Simulation summary

Compound & Case & Method & Shortest bond length of Cd at its most favorable position at the domain wall [Å] & AIM charge of Cd (Bader partitioning) at its optimal site at the domain wall [e] & Shortest Cd bond length in the preferred domain [Å] & Cd Bader charge in the more stable domain [e] \\
\hline
substitutional Cd on the Al site at the 180° domain wall lying in the (112̄0) plane of wurtzite AlN & inversion boundary with armchair structure, defects carrying charge -1, one in each 107 Å² of the wall plane & r2SCAN+rVV10 & 2.16 & 0.96 & 2.16 & 0.96 \\